HSEsol gives ordered Hg₀.₂₅Cd₀.₇₅S₀.₇₅Te₀.₂₅ (space group P3m1) (using the HgZn₃S₃Te cell parameters) a calculated minimum direct band gap of 0.223 eV.
DFT (PBEsol) gives Zr₅Co₂SiGe₃ (space group P3m1) a density of states N(E) averaged over approximately E_F ± 0.4 eV of 0.718 states/eV per atom, a spin polarisation near the Fermi level of -10.29 % and a largest on-site spin moment of 0.828 μ_B.
DD-RSH-CAM predicts that ordered Mg₀.₅Zn₀.₅S₀.₈₇₅Se₀.₁₂₅ (space group P3m1) has a calculated minimum direct band gap of 3.790 eV.
DSH gives C6H18SSi2 (space group C2/c) (at 8 GPa) a calculated E_g of 7.5 eV.
DFT (r2SCAN) predicts that ordered Rb₁.₅Na₀.₅AuSb (space group Pm) has an average electron effective mass of 0.35 m_0.
HSE06+BSE gives CsO₂Cl (space group Cmcm) (+3% equibiaxial strain in (100), other strain components zero) an electron–hole binding energy of the lowest direct excitonic state of 3.436 eV.
EV93 predicts that sulfur(IV) oxide (space group Aea2) (external pressure of 1.5 GPa) has a m_h* (harmonic average over directions) of 1.956 m_0.
HSE06+D3 gives C5H3BrN2O2 (space group P1) (at 4 GPa) a calculated E_g of 3.0 eV.
PBEsol+D3(BJ) gives Hg₃STe₂ (space group C2) (C2 ordering, 48% unlike pairs) (remark: doubtful: it relaxed to a cell whose proportions differ from the given one's by over 8%) a formation energy from the elements of -0.1 eV atom⁻¹.
PET-OMAD-S (machine-learned potential) predicts that LaPdIn (space group P6̄m2) (remark: doubtful: it relaxed to a cell whose proportions differ from the given one's by over 8%) has a lowest zone-centre optic mode frequency (negative when imaginary) of 72.02 cm⁻¹.
DFT (PBEsol) predicts that NaAgO₂ (space group Pmmm) (remark: doubtful) has a static dielectric constant ε_0 of 14.
OFR2 gives Hf₄MoGa (space group P4/mcc) an average volume per atom of 19 Å^3/atom.
B1WC gives tin(IV) sulfide (space group Fd3̄m) (external pressure of 1 GPa) a calculated minimum direct band gap of 2.280 eV. As measured, SnS2 (CdI2 type (C6), P-3m1) at ambient pressure has a smallest direct gap of 2.88 eV (direct transition, optical absorption).
PET-OMAD-S+D3(BJ) (machine-learned potential) predicts that Ag₂HgGeSSe₃ (space group Cm) (remark: without LO-TO splitting) has a top zone-centre optical mode of 359 cm⁻¹.
DFT (PBEsol) predicts that Au3Sb (space group Pm-3m) has a formation energy from the elements of 0.0 eV atom⁻¹.
hybrid DFT (HSE06) gives MgHg₅Te₆ (space group P3m1) (+1.5% strain along [112̄0], no Poisson relaxation) a calculated E_g of 0.2 eV.
DFT (LDA) predicts that HfSnPt3Se10 (space group P3m1) has a calculated E_g of 0.0 eV.
HSE12 predicts that Ag₂MoBr₆ (space group R3̄) has a largest on-site spin moment of 1.843 μ_B.
DFT (LDA) gives AuSnBi (space group R3̄m) (remark: doubtful: it relaxed to a cell whose proportions differ from the given one's by over 8%) a density of states N(E) averaged over approximately E_F ± 0.2 eV of 0.368 states/eV per atom.
hybrid DFT (HSE06) gives Y₅SeP₄ (space group R3̄m) (using the Sc₅SeP₄ cell parameters) a density of states N(E) averaged over approximately E_F ± 0.2 eV of 0.138 states/eV per atom.
MACE-MPA-0 (machine-learned potential) gives In₃NAs₂ (space group P3m1) (external pressure of 4 GPa) an average volume per atom of 23 Å^3/atom.
DFT (PBEsol) gives Cu₄CdAl (space group C2/m) a mean Cd-site bond distance (CN = 12) of 2.726 angstrom.
LAK gives tantalum(V) oxide (space group C2/m) (-2.25% biaxial strain parallel to (010)) a calculated E_g of 3.9 eV. Measurements on unstrained Ta2O5 (phase not stated) find a band gap of 3.9 eV.
PET-MAD-S 1.6 (machine-learned potential) predicts that Ca₃Lu₃As₂PS₃ (space group Cm) has an incompressibility of 68 GPa.